Simulation summary

rVV10 gives a substitutional iron impurity at the selenium site (Fe_Se) (site 1 of 2) in ε-InSe (P-6m2, no. 187) (substitution level 1/16) a net spin moment of the cell of 2 μB and a largest spin moment on one atom of 2.552 μB.

TASK gives a substitutional bismuth impurity at the silicon site (Bi_Si) in Mg2SiO4 (P-3m1, no. 164) (substitution level 1/6) a net spin moment of the cell of 0.994 μB and a largest spin moment on one atom of 0.286 μB.

PBEsol predicts that neutral antisite aluminum on the silicon sublattice (Al_Si) in Mg3Al2Si3O12 (Ia-3d, no. 230) (supercell of 80 atoms) has a net spin moment of the cell of 1 μB and a largest spin moment on one atom of 0.081 μB.

r2SCAN+rVV10 predicts that a neutral Ni vacancy in K3NiO2 (P41212) (24-atom cell) has a net spin moment of the cell of 4 μB and a largest spin moment on one atom of 1.040 μB.

BEEF-vdW predicts that a substitutional nickel impurity at the manganese site (Ni_Mn) in LaMnO3 (Pnma, no. 62) (substitution level 1/8) (remark: doubtful: the moment doesn't fit the electron count, so bands are partly filled on this k-mesh) has a net spin moment of the cell of 28.71 μB and a largest spin moment on one atom of 3.793 μB.

rVV10 gives a neutral Ca interstitial in CaI2 (R-3m) (36-atom cell) a net spin moment of the cell of 0.086 μB and a largest spin moment on one atom of 0.012 μB.

r2SCAN gives a substitutional gallium impurity at the silicon site (Ga_Si) in orthorhombic BaSiO3 (substitution level 1/8) a net spin moment of the cell of 1 μB and a largest spin moment on one atom of 0.597 μB.

r2SCAN predicts that a neutral missing fluorine atom (Va_F) (site 2 of 2) in AgVF6 (P42/mcm, no. 132) (supercell of 32 atoms) has a net spin moment of the cell of 1 μB and a largest spin moment on one atom of 0.732 μB.

LDA predicts that neutral antisite chlorine on the gold sublattice (Cl_Au) in Rb2CuAuCl6 (I4/mmm, no. 139) (supercell of 40 atoms) (remark: doubtful: the moment doesn't fit the electron count, so bands are partly filled on this k-mesh) has a net spin moment of the cell of 0.504 μB and a largest spin moment on one atom of 0.103 μB.

LDA gives Ti substituting for Ga (site 2 of 3) in InGa5Sb6 (P2) (1 in 10) (remark: doubtful: the moment doesn't fit the electron count, so bands are partly filled on this k-mesh) a net spin moment of the cell of 0.889 μB and a largest spin moment on one atom of 0.956 μB.

r2SCAN predicts that a neutral Cd vacancy (site 4 of 4) in Cd4Zn4SSe7 (P3m1) (48-atom cell) (remark: doubtful) has a net spin moment of the cell of 0.191 μB and a largest spin moment on one atom of 0.042 μB.

r2SCAN gives a substitutional aluminum impurity at the germanium site (Al_Ge) in ZrGeSiN4 (I212121, no. 24) (substitution level 1/4) a net spin moment of the cell of 0.959 μB and a largest spin moment on one atom of 0.231 μB.

LDA predicts that a substitutional oxygen impurity at the fluorine site (O_F) (site 2 of 5) in K2HTiF7 (P21/m, no. 11) (substitution level 1/28) has a net spin moment of the cell of 1 μB and a largest spin moment on one atom of 0.971 μB.

optB88-vdW gives a substitutional oxygen impurity at the nitrogen site (O_N) in a sheet of ZrNCl (substitution level 1/8) (remark: doubtful) a net spin moment of the cell of 0.323 μB and a largest spin moment on one atom of 0.038 μB.

rVV10 gives a neutral missing chromium atom (v_Cr) in CrS2 (R3m, no. 160) (supercell of 48 atoms) (remark: doubtful: the moment doesn't fit the electron count, so bands are partly filled on this k-mesh) a net spin moment of the cell of 4.141 μB and a largest spin moment on one atom of 0.652 μB.

vdW-DF gives Ir substituting for Zn in zinc-blende ZnS (F-43m) (1 in 16) a net spin moment of the cell of 3 μB and a largest spin moment on one atom of 1.775 μB.